{"formula": "ordered NiGe₀.₅Si₀.₅", "sg": "Pmn2₁", "case": "(1 0 0) facet, 5.0 Å film", "xc": "PET-OMat-S (machine-learned potential)", "E_surf [J/m^2]": 1.47}
{"formula": "In3Al2P3As2", "sg": "R3m", "case": "(11-20) surface, 6.2 Å film", "xc": "PET-OMat-S (machine-learned potential)", "E_surf [J/m^2]": 0.61}